Computed values

| Compound | Case | Theory | Remark | Transition-state energy referenced to the vapor-phase reactant [eV] |
|---|---|---|---|---|
| elementary step CO2* + * → CO* + O* on NbSi2(10-12) with Si termination | - | RPBE//rev-vdW-DF2 | - | 0.55 |
| I transfer from adsorbed SiHI3 to the Ni/Si-terminated NiSi(010) surface (unit cell with b < a < c) to give SiHI2* and I* | - | RPBE//rev-vdW-DF2 | a reactant or product has no intact minimum | -0.67 |
| the reaction CH3CCH* → CH3CC* + H* on Al-terminated RuAl(100) | - | RPBE//rev-vdW-DF2 | - | -0.02 |
| dissociation of SiH3N(C(CH3)(NCH3))(CH3)* into Me-amd* and SiH3* on Ru(10-11) | Me-amd: N,N'-dimethylacetamidinate | RPBE//rev-vdW-DF2 | it probably has a faster way to split; only an estimate, as no saddle converged; a reactant or product has no intact minimum | 0.19 |
| the reaction C2H6* → 2 CH3* on Ir(211) | - | RPBE//rev-vdW-DF2 | - | 1.81 |
| reaction Rh(acac)(cod)* → Rh(CH3C(O)CHC(CH2)O)(cod)* + H* on Rh(111) precovered with 3.8 NH per nm² | 1.57 nm² cell, acac: acetylacetonate, cod: 1,5-cyclooctadiene | rev-vdW-DF2 | this method missed its lab check on clean surfaces' barriers; the barrier may be too high, as the path starts above the reactants' lowest state; any barrier to entering the layer is left out | -1.17 |
| the reaction cyclo[CH2CH2CH2CH2CH2]* → cyclo[CH2CH2CH2CH2CH]* + H* on Si-terminated TiSi(210) (axes b < c < a) | - | RPBE//rev-vdW-DF2 | - | 1.54 |
| the reaction SiH3OC(CH3)(CHC(CH3)(O))* → acac* + SiH3* on Ni(111) | acac: acetylacetonate | rev-vdW-DF2 | this method missed its lab check; the path may rise further; it probably has a faster way to split; only an estimate, as no saddle converged | -0.62 |